First-principles data

Task: estimate the PBEsol on r²SCAN+rVV10 geometries result for a free-standing (100) film of 6 cation layers cut from polar orthorhombic (Pca21) ZrO2 (polar axis c, 1×2 cell, bare, doped with 2 Y for Zr and 1 O vacancy per 51 Å² cell, dopants in the second cation layer) (remark: not checked against measurements; the doped film is only metastable).
Answer: solution energy relative to bixbyite Y2O3 and monoclinic ZrO2 0.409 eV per Y and doping-induced change in the vacuum level difference (dopant-side surface minus opposite surface) -0.37 eV

Q: What does r²SCAN+rVV10 give for an M-phase (P21/c) HfO2 (-111) film with 6 layers of metal ions and vacuum on both sides (bare, doped with 1 Y for Hf and 1 interstitial H per 44 Å² cell, dopants in the outermost cation layer) (remark: not checked against measurements)?
A: The solution energy (taking up bixbyite Y2O3 and H2O and giving off monoclinic HfO2) is -1.846 eV per Y and the doping-induced change in the vacuum level difference (dopant-side surface minus opposite surface) is -0.99 eV.

Q: What does PBEsol on r²SCAN+rVV10 geometries give for a substrate-free Hf0.5Zr0.5O2 film with a thickness of 6 cation layers, cut parallel to the (100) plane of the polar Pca21 crystal (polar axis c, Hf and Zr in alternate planes, 1×2 cell, bare, doped with 2 Y for Hf and 1 O vacancy per 51 Å² cell, dopants in the outermost cation layer at the face with the lower vacuum level before doping) (remark: not checked against measurements; the doped film is only metastable)?
A: The solution energy relative to bixbyite Y2O3 and monoclinic HfO2 is 0.082 eV per Y and the vacuum-level step of the doped film minus that of the undoped film (each as the originally higher-level face minus the other) is 1.17 eV.

Task: estimate the PBEsol on r²SCAN+rVV10 geometries result for a freestanding (01-12)-oriented α-Al2O3 (corundum structure, R-3c) film 8 cation layers thick (indexed on a 4.8 × 4.8 × 13.0 Å cell, 2×2 cell, bare, doped with 1 Y for Al per 97 Å² cell, dopants in the outermost cation layer) (remark: not checked against measurements).
Answer: solution energy (taking up bixbyite Y2O3 and giving off corundum) 0.074 eV per Y and doping-induced change in the vacuum level difference (dopant-side surface minus opposite surface) -0.91 eV